Simulation summary

gaseous ZrF3(NCMe), name: (acetonitrile)trifluorozirconium by ωB97M-V//ωB97X-D3(BJ) (remark: not checked against measurements) → AIE 5.53 eV
loss of one H atom from adsorbed SiH2F2 to the Ni/Si-terminated NiSi(111) surface, leaving SiHF2* and H* by optB88-vdW//rev-vdW-DF2 (remark: the same calculation in rev-vdW-DF2 missed its lab check) → activation energy from the adsorbed reactant 0.27 eV, apparent activation energy relative to the gas-phase reactant -0.06 eV
NH adlayer on Si-terminated NbSi2(10-12), supercell area of 1.53 nm² by r2SCAN+rVV10//rev-vdW-DF2 (remark: not checked against measurements; the surface itself rearranges; lies above a mixture of thinner and denser layers in rev-vdW-DF2) → mean formation energy per adsorbate at 11.7 per nm², against NH3(g) and H2(g) -0.58 eV
dissociative ionisation of gas-phase CH2FCH2F by electron impact, giving CH2F⁺, neutral CH2F and 2 outgoing electrons, parent molecule: 1,2-difluoroethane by CCSD(T)//ωB97X-D3(BJ) → thermochemical threshold Eth(0 K) 12.92 eV
Mn adatom on freestanding h-BN monolayer with a one-ring, six-atom pore, 6 rim atoms each bonded to one H by HSE06+rVV10 on r2SCAN+rVV10 geometries (remark: the same calculation in r2SCAN+rVV10 missed its lab check) → E_bind at the most favourable binding site, free-atom reference, positive when bound 0.19 eV, relative energy of the permeation transition state (reference: isolated atom) 1.68 eV, energy of the most strongly bound site measured from the adatom state on the pristine sheet -0.01 eV, transition-state energy for passing through the sheet, relative to an adatom on the pristine sheet 1.86 eV
the gas-phase reaction BCl(NH2)2 → BCl(NH2) + NH2 by ωB97M-V//PBE0-D3(BJ) (remark: not checked against measurements) → BDE at 298 K 546.6 kJ/mol, ΔGr at 298 K and 1 bar 496 kJ/mol, ΔGr at 500 K and 1 bar 462 kJ/mol, ΔGr at 700 K and 1 bar 428 kJ/mol
Ta3Be2 (P4/mbm) by r2SCAN + spin-orbit coupling (remark: not checked against measurements; the phonons aren't converged) → ρλ along the a axis at constant λ 12.2 ×10⁻¹⁶ Ω m², ρλ along the c axis at constant λ 6.86 ×10⁻¹⁶ Ω m², directionally averaged resistivity–mean free path product, constant-λ approximation 9.68 ×10⁻¹⁶ Ω m²
MoP (P-6m2), free-standing 0.84 nm thick (10-10) film, 6 atomic layers, unlike faces with the top one P-terminated, 300 K, current along [1-210] by PBEsol + non-self-consistent spin-orbit coupling on rescaled r2SCAN geometries (remark: not checked against measurements) → ballistic conductance per unit width G/W 7.89 G₀/nm, conductance per unit cross-section in the ballistic limit 0.732 ×10¹⁵ S/m², ballistic conductance per unit area relative to bulk 1.17, σ/σ_bulk in the constant relaxation time approximation with τ = τ_bulk 0.659
thermal ALD of PtSi on Si-terminated PtSi(011) (axes b < a < c) from Pt(CH2CHCH2)2, then SiHCl3, then H2, doses: 10 Pa for 2 s then 100 Pa for 10 s then 100 Pa for 10 s, with 5 s purges by a mean-field microkinetic model on r2SCAN+rVV10//rev-vdW-DF2 (worse than guessing on published processes) (remark: this model missed its lab check; growth from the precursor alone may be false; the model has no sink for the precursor's carbon, so any that stays limits growth; saturation is unsure, as dense layers rebuild the surface; no growth of PtSi, with solid C favoured; that may be false, as this functional puts deposition too far uphill) → net Pt deposition per ALD cycle at 100 °C 0.00 atoms/nm², net Si deposition per ALD cycle at 100 °C 0.00 atoms/nm²
mixed H/Br-terminated Si(110), made from the one-H-per-top-Si-atom surface by replacing 9.6 H per nm² with Br, removal of one surface atom as SiBr2(g), 1.25 nm² supercell by RPBE//r2SCAN+rVV10 (remark: not checked against measurements; a rebuilt layer, which a real surface needn't reach; an upper bound) → energy cost of removal at the easiest site found, with any ligands abstracted from the surface 2.11 eV
bixbyite indium oxide (Ia-3), In-site Ge, q = +1, In site (6 × O, 2.18 Å) by r2SCAN → average Bader charge of 6 O atoms 2.0 Å from the defect center -1.29 e, average Bader charge of 6 In atoms 3.3 Å from the defect center 1.93 e, average Bader charge of 3 In atoms 3.8 Å from the defect center 1.94 e, average Bader charge of 2 O atoms 4.1 Å from the defect center -1.28 e
the reaction IrF6* + B* → IrF5* + BF* on Ir(111) by harmonic transition-state theory on optB88-vdW//rev-vdW-DF2 (remark: the same calculation in rev-vdW-DF2 missed its lab check on barriers; the saddle is only one stage's, and another may be higher; DFT didn't follow the whole path) → log10 of the site-normalized forward rate constant in s⁻¹ at unit coverages, 200 °C 8.2, log10 of the site-normalized forward rate constant in s⁻¹ at unit coverages, 300 °C 8.9, log10 of the site-normalized forward rate constant in s⁻¹ at unit coverages, 400 °C 9.4, base-10 logarithm of the per-site reverse rate constant in s⁻¹ at 300 °C and unit coverages -16.1
interstitial O in amorphous In-Ga-Zn-O with an In:Ga:Zn atomic ratio of 1:3:6, peroxo species when q = 0, r(O–Zn) = 1.92, 1.95, 2.24 Å and, for the partner atom, r(O′–Zn) = 1.98, 2.10 Å by r2SCAN (remark: a learned potential made the glass; not checked against measurements, and a related check on crystals missed; a single hole may be bound too weakly; one site in one model; includes a lasting rearrangement of the glass) → defect correlation energy U_eff -0.32 eV
unimolecular decomposition of the free MoSF2 cation to S + MoF2⁺ by ωB97M-V//ωB97X-D3(BJ) (remark: not checked against measurements; unsure, as CCSD(T) disagrees) → dissociation energy at 0 K 4.15 eV
F on O's site in amorphous In-Ga-Zn oxide (In:Ga:Zn = 5:1:6), at an O site originally bonded to Zn at 1.94 Å, Zn at 1.97 Å, Zn at 2.03 Å, In at 2.10 Å by HSE06 (remark: a learned potential made the glass; not checked against measurements; one site in one model) → energy of reaction of ½F2 with the oxygen vacancy of charge 0 to give a filled site of charge +1 (Fermi level at the bottom of the conduction band, negative if energetically favourable) -4.91 eV, energy of reaction of ½F2 with the oxygen vacancy of charge +2 to give a filled site of charge +1 (Fermi level at the bottom of the conduction band, negative if energetically favourable) -4.26 eV
H3O⁺-assisted cleavage of the Si–N bond by HF in water for the Si(CH3)2(NH2)-NHSiH3 cluster model of SiCN, explicit solvation by 3 extra waters, 1 molar etchant in preassociated form, associative channel by PBE0-D3(BJ)/SMD//B3LYP-D4 (remark: this method missed its lab check; ωB97M-V's Si-N barriers are far below those from measured etch rates) → ΔG‡(25 °C, largest rise from reactants or any earlier minimum) 31.8 kJ/mol, log10 k (Eyring, per bond, k in s⁻¹, 25 °C, 1 M preassociated etchant) 7.2